crystal & symmetry & system & measured & functional & remark & result \\
\hline
platinum & Fm$\bar{3}$m & - & transverse speed of sound 1730 m/s (293 K), Debye temperature 225 K (average value) & PBEsol & - & transverse speed of sound in a polycrystal 1.766 km/s; elastic Debye temperature 240.9 K \\
KLa$_2$MnO$_5$ & Immm & 120° spiral spin structure & - & LDA & - & magnetic moment 0.00 μB per atom \\
MgSnBi₂ & I4̄2d & at 3 GPa & - & r2SCAN & - & calculated band gap 0.00 eV \\
Pb$_6$Si$_3$C & R3m & - & - & PET-MAD-S 1.6 (machine-learned potential) & - & formation energy 0.69 eV per atom \\
Mg$_5$TeSe$_4$ & Immm & - & - & MACE-MPA-0 (machine-learned potential) & - & lowest optical phonon at the zone centre (negative if imaginary) 55.73 cm⁻¹ \\
Ga2AlNAs2 & P3m1 & - & - & PBEsol & - & formation energy -0.18 eV per atom \\
Cu$_2$AlBO$_4$ & I$\bar{4}$ & - & - & r2SCAN & doubtful & hole mass (harmonic mean over directions) 4.977 m_e \\
Li$_4$Ba$_2$SrCaP$_4$ & C2/m & under uniaxial strain of -0.75% in the [100] direction & - & r2SCAN & doubtful & electron effective mass 0.50 electron masses \\